Simulation summary

We ran DFT-LDA on Sn$_{2}$Te$_{6}$Zr (space group P$\bar{3}$m1) and found that its density of states N(E) averaged over approximately E$_{F}$ ± 0.2 eV is 0.411 states/eV per atom. We ran r²SCAN on Hf4NbC4 (space group I4/m) (-3% biaxial strain in the (001) plane, other dimensions held) and found that its density of states N(E) averaged over approximately E$_{F}$ ± 0.2 eV is 0.433 states/eV per atom, its ΔE vs. the undeformed cell is 42.95 meV atom⁻¹ and its direction-averaged in-plane stress σ$_{ip}$ (positive for tension) is -18.16 GPa. When PtS$_{2}$SnTe$_{2}$ (space group P2/m) ((001) in-plane biaxial strain of -2.4%) is calculated with rev-vdW-DF2, the density of states N(E) averaged over approximately E$_{F}$ ± 0.2 eV is 0.265 states/eV per atom, the ΔE vs. the undeformed cell is 7.092 meV atom⁻¹ and the direction-averaged in-plane stress σ$_{ip}$ (positive for tension) is -1.849 GPa. When TiPdCuIn (space group F-43m) is calculated with M06-SX, the density of states N(E) averaged over approximately E$_{F}$ ± 0.2 eV is 0.280 states/eV per atom and the average Fermi velocity is 5.098 10⁵ m/s. We ran GGA-PBEsol on LiPt$_{2}$ (space group Fd$\bar{3}$m) (remark: doubtful) and found that its density of states N(E) averaged over approximately E$_{F}$ ± 0.2 eV is 0.384 states/eV per atom. We ran r²SCAN on CoAu2CuSn4 (space group P3m1) and found that its density of states N(E) averaged over approximately E$_{F}$ ± 0.2 eV is 0.407 states/eV per atom. When IrSn (space group R$\bar{3}$m) is calculated with optB88-vdW, the density of states N(E) averaged over approximately E$_{F}$ ± 0.2 eV is 0.596 states/eV per atom, the average Fermi velocity is 5.515 10⁵ m/s, the arithmetic mean of the Voigt and Reuss shear moduli is 45.05 GPa, the Hill-averaged Young's modulus is 123.3 GPa, the Poisson's ratio from the Hill-averaged bulk and shear moduli is 0.369 and the polycrystalline longitudinal sound velocity is 3.947 km/s. When Ir$_{2}$SiZr (space group Cmcm) ((010) in-plane biaxial strain of -0.75%) is calculated with r²SCAN, the density of states N(E) averaged over approximately E$_{F}$ ± 0.2 eV is 0.552 states/eV per atom, the ΔE vs. the undeformed cell is 2.595 meV atom⁻¹ and the direction-averaged in-plane stress σ$_{ip}$ (positive for tension) is -3.583 GPa. We ran GGA-PBEsol on AlCd$_{4}$Hf$_{5}$ (space group P4/mmm) and found that its density of states N(E) averaged over approximately E$_{F}$ ± 0.2 eV is 0.880 states/eV per atom. We ran DFT-LDA on Al$_{5}$PtTi$_{4}$ (space group P4/m) (constrained to the PtNi$_{4}$Al$_{5}$ lattice) and found that its density of states N(E) averaged over approximately E$_{F}$ ± 0.2 eV is 0.515 states/eV per atom. We ran v2-sregTM on Au$_{5}$W (space group P$\bar{6}$2m) and found that its density of states N(E) averaged over approximately E$_{F}$ ± 0.2 eV is 0.602 states/eV per atom. When SbGa2NAs2 (space group Imm2) is calculated with DFT-LDA, the density of states N(E) averaged over approximately E$_{F}$ ± 0.2 eV is 0.316 states/eV per atom.